DFT results

When Mg4IrPt2 [R-3m, no. 166] is calculated with r2SCAN, the C11 is 182 GPa, the C12 is 84.1 GPa, the C13 is 65.9 GPa, the C33 is 168 GPa, the C44 is 33.2 GPa and the C14 is -4.9 GPa.
When SrPtAu11 [C2/m] is calculated with r2SCAN, the mean net atomic charge of Sr from Bader analysis is 1.53 e, the mean net atomic charge of Pt from Bader analysis is -0.22 e and the mean net atomic charge of Au from Bader analysis is -0.12 e.
When Sr2InO3Br [P4/nmm] is calculated with r2SCAN+rVV10 shifted to the HSE06 gap, the RI (long-wavelength limit) is 1.90, the electronic dielectric constant is 3.60, the real refractive index (589 nm) is 1.94, the optical anisotropy Δn in the long-wavelength limit is 0.016, the refractive-index anisotropy at 589 nm is 0.017 and the Vd is 34.
When MnPuI6 [P-31m] is calculated with r2SCAN+U+rVV10, the atomic volume is 40.4 Å3/atom.
When RbCaHgBr5 [C2/c, no. 15] is calculated with r2SCAN+rVV10, the EFG tensor eigenvalue Vzz for Rb is 3.57 ×10²¹ V/m², the asymmetry parameter of the electric field gradient at Rb is 0.22, the absolute value of eQV_zz/h at the rubidium nucleus is 11.5 MHz, the highest NQR transition frequency for Rb is 5.81 MHz, the EFG tensor eigenvalue Vzz for Ca is -2.23 ×10²¹ V/m² and the asymmetry parameter of the electric field gradient at Ca is 0.15.
When MgMnRh2 [P4/mmm, no. 123] is calculated with r2SCAN, the ρλ product along the least favorable axis is 14.3 ×10⁻¹⁶ Ω m².
When YIrSi [Pnma, no. 62] is calculated with r2SCAN, the interband ε2 averaged over 800–2500 nm is 22.
When HfZrAg2 [P4mm] is calculated with r2SCAN, the density of states at the Fermi level with spin-orbit coupling is 0.54 per eV per atom.
We ran r2SCAN on Ni2Pd3Zn [Cmmm, no. 65] and found that its first-neighbor distance r(Pd–Zn) is 2.56 Å and its first-neighbor distance r(Ni–Pd) is 2.57 Å.
We ran r2SCAN on Ir2ZnGe [P4/mmm] and found that its interband ε2 averaged over 800–2500 nm is 26.
We ran r2SCAN on LaMgPt2Al [I-4m2, no. 119] and found that its enthalpy of formation is -1.07 eV per atom.
We ran HSE06 on Rb2BeCl4 [P21/m, no. 11] and found that its calculated minimum direct energy gap is 6.87 eV and its calculated band gap in the presence of spin-orbit coupling is 6.85 eV.
We ran r2SCAN+rVV10 on Y2PdTe [R-3m, no. 166] and found that its volume-specific absorption cross-section σ_abs/V of a small sphere in H₂O (400–700 nm) is 15 μm²/μm³ and its volume-specific absorption cross-section σ_abs/V of a small sphere in H₂O (700–1350 nm) is 12 μm²/μm³.
When MgRh2As [P4/mmm, no. 123] is calculated with r2SCAN, the number of electrons in occupied 4d states per Rh atom is 8.5, the occupied Rh 4d band center relative to the Fermi level is -2.75 eV, the number of electrons in occupied 4s states per As atom is 1.7, the occupied As 4s band center relative to the Fermi level is -12.37 eV, the number of electrons in occupied 4p states per As atom is 3.6 and the occupied As 4p band center relative to the Fermi level is -5.20 eV.
When YMg14Mn [Amm2, no. 38] is calculated with r2SCAN, the saturation magnetisation μ_0M_s is 0.13 T and the electron spin polarisation at εF is -10 %.
We ran r2SCAN on Sc6Rh7Ga16 [Fm-3m, no. 225] and found that its enthalpy of formation is -0.73 eV per atom.
When CsAmW2O8 [C2/c, no. 15] is calculated with r2SCAN, the atomic volume is 14.3 Å3/atom.
When Sr2Ir3PdGe4 [P-4m2] is calculated with r2SCAN, the first-neighbor distance r(Ir–Ge) is 2.49 Å, the first-neighbor distance r(Pd–Ge) is 2.53 Å and the first-neighbor distance r(Sr–Ge) is 3.30 Å.
We ran r2SCAN on VPt6Ga [P4/mmm, no. 123] and found that its distance between nearest platinum atoms is 2.73 Å, its first-neighbor distance r(V–Pt) is 2.73 Å and its first-neighbor distance r(Pt–Ga) is 2.76 Å.
We ran r2SCAN on LaYSc2 [Cmmm, no. 65] and found that its spectral reflectance R(λ) at 450 nm is 58 %, its spectral reflectance R(λ) at 550 nm is 61 %, its spectral reflectance R(λ) at 633 nm is 61 % and its spectral reflectance R(λ) at 650 nm is 62 %.
We ran r2SCAN on AgSnGeS4 [Imma, no. 74] and found that its atomic volume is 21.7 Å3/atom.
When Y4GeTe2Se [P2/m, no. 10] is calculated with r2SCAN+rVV10, the bare plasma frequency ωpl is 3.53 eV, the √⟨v_F²⟩ is 5.94 ×10⁵ m/s, the ρ0λ product is 24.6 ×10⁻¹⁶ Ω m², the plasma frequency along the direction where it is lowest is 2.86 eV, the ħω_p (max) is 3.95 eV and the resistivity–mean free path product along the best axis is 20.3 ×10⁻¹⁶ Ω m².
We ran r2SCAN+rVV10 on GeP [R3m, no. 160] and found that its Re(ε) at 633 nm is 15 and its dielectric loss factor ε″ at 633 nm wavelength is 0.48.
When CsTbTe4 [P4/nbm] is calculated with r2SCAN+rVV10 shifted to the HSE06 gap, the refractive index perpendicular to the c axis at 589 nm is 4.50 and the n (E ∥ c, λ = 589 nm) is 2.63.